Computed values

Sc6GeSi2Se3 (C2/m) by r2SCAN -> permittivity at 633 nm (ε1) 3.1, permittivity at 633 nm (ε2) 13
Ag2GaAlTe4 (I-4) by r²SCAN+rVV10 -> bulk modulus 50 GPa